Calculated properties

crystal	method	remark	migration barrier of the pair of substitutional Si and a vacancy on Ir sites (along [001]) [eV]	migration barrier of the pair of substitutional Si and a vacancy on Ir sites (along [1-30]) [eV]	migration barrier of the Si interstitial or interstitialcy (along [001]) [eV]	migration barrier of the Si interstitial or interstitialcy (along [1-30]) [eV]
Si diffusion along the Σ5 (310)[001] symmetric tilt grain boundary in fcc Ir	RPBE	the same calculation in r2SCAN missed its lab check	1.34	1.54	1.81	1.99